KCdGeF₇ [C2, no. 5] by r2SCAN meta-GGA → magnetic moment 0.00 μB per atom
LiNbRhTl [F4̄3m, no. 216] by r2SCAN meta-GGA → ρ 10.53 g/cm^3, energy above the lowest-energy combination of other phases 135 meV atom⁻¹, cohesive energy E_c 4.10 eV/atom
CoSn₂ [Fm3̄m, no. 225] by r2SCAN meta-GGA → solar absorptance of a flat surface 46 %, Q_LSP (−ε′/ε″) at 633 nm 0.00, optical reflectivity at a wavelength of 633 nm 54 %, light transmittance τ_v for a 10-nm-thick layer 20 %
Sc₂Mg₃Cd₃ [R3m, no. 160] by DFT (PBEsol) → ΔE_f -0.23 eV/atom
LiMgRh₃Zn [P6̄, no. 174] by DFT (PBEsol) → 300 K nanowire resistivity for a square cross section 8 nm on a side 24.3 μΩ·cm
Yb₂PdCu₂Zn₄ [C2/m, no. 12] by r2SCAN meta-GGA → ΔE_f -0.38 eV/atom
IrSn4 [Ccce] by r2SCAN meta-GGA → spectral width of the hyperbolic region 0.00 eV, CIELAB chroma 2, CIE 1976 lightness (L*) 81, color coordinate a* -1, CIE b* -1, smallest principal plasma frequency ħω_p 3.90 eV
Li2PbO3 [C2/m] by HSE06 hybrid DFT → computed electronic band gap 2.96 eV
Li₂Cd₃H [P3̄m1, no. 164] by r2SCAN meta-GGA → magnetic moment 0.00 μB per atom
Co₃PtN [Pm3̄m, no. 221] by r2SCAN meta-GGA → √⟨v_F²⟩ 2.43 10⁵ m/s, squared plasma energy (ħω_p)² of the majority spin channel less that of the minority channel -1.3 eV²
NbSeCl [R3m, no. 160], gap: own, wavelength: 589, thickness: 500 by r2SCAN with independent particles and r2SCAN's gap, at long wavelengths → static refractive index in the independent-particle approximation 3.31, static birefringence Δn (IPA) 0.982
CaCd₂Sb₂ [P3̄m1, no. 164] by r2SCAN+rVV10 → hole effective mass in the heaviest direction 0.47 mₑ, separation ΔE between the top valence band and the next lower band at the hole band edge 0.00 eV, closest approach in energy of the next band to the lowest conduction band in the vicinity of the CBM 0.60 eV, smallest energy separation to the next band among states near the valence band maximum 0.00 eV, average effective mass of the heavier carrier 0.29 mₑ, electron–hole directional contrast 5.2